Calculated properties

Compound, Space group, System, Method, Result
CuMg₂GaS₄, I-4, -, DFT-r2SCAN, mass density 3.14 g cm⁻³; formation energy ΔEcp relative to the most competing phases 33 meV per atom; E_coh 3.90 eV/atom
InNb3O9, P21, -, DD-RSH-CAM with spin-orbit coupling, "calculated DD-RSH-CAM direct–fundamental gap difference Eg,dir − Eg 0.13 eV"
CdSiN₂, Pmc2₁, -, DFT-HSE06, calculated energy band gap 2.5 eV
CeIr2, Fd-3m, -, DFT-r2SCAN, volume 18 Å3/atom
RbTmBr4, C2/c, (331) surface, r2SCAN+rVV10, E_surf 0.1 J m⁻²
Sr₅W₃O₁₄, Aea2, -, DFT-r2SCAN, mass density 6.39 g cm⁻³; formation energy ΔEcp relative to the most competing phases 68 meV per atom; E_coh 6.18 eV/atom
La₅Sb₃, P6₃/mcm, -, r2SCAN+rVV10, volume 33 Å3/atom
Li4Pd3Ga, R3m, -, DFT-r2SCAN, bulk modulus K 72 GPa
KCuPdSe5, P21/m, -, "the study of doping limits (r2SCAN+rVV10, against HSE06's band edges)", n-type doping limit (E_CBM − EF) 0.65 eV; p-type dopability limit above the valence band edge 0.25 eV
Cs₃BaCu₄(SO₄)₈, P1, -, r2SCAN+U, ΔEf -1.6 eV/atom
In₂WO₆, P2₁2₁2₁, point defect Znᵢ, "r2SCAN, against HSE06's band edges", depth of the defect's deepest level from the nearer band edge 0.81 eV
Al₄CO₄, Cmc2₁, -, DD-RSH-CAM, calculated energy band gap 6.7 eV
Ba8SrZn7As8F8, I-4m2, -, r2SCANh, calculated energy band gap 1.5 eV
Y₆Al₃O, Cmc2₁, -, r2SCAN+rVV10, shear modulus μ 29 GPa; tensile modulus 75 GPa
half-Heusler TiRhSb, -, -, DFT-r2SCAN, mass density 7.96 g cm⁻³; formation energy ΔEcp relative to the most competing phases -271 meV per atom; E_coh 5.16 eV/atom
SrCo2V2O8, I41cd, -, r2SCAN+U, ΔEf -2.3 eV/atom